With r2SCAN+rVV10, we obtain for PuK2S3 [C2/m, no. 12] a net magnetic moment of 0.67 μB/atom.
Calculations on MnMgK2F6 [Fm-3m, no. 225] with r2SCAN+U yield a net magnetic moment of 0.00 μB/atom.
Calculations on Fe6HfGe6 [P6/mmm, no. 191] with r²SCAN yield a net magnetic moment of 0.00 μB/atom.
Calculations on PuNpO4 [R-3m, no. 166] with r2SCAN+U yield a net magnetic moment of 1.17 μB/atom.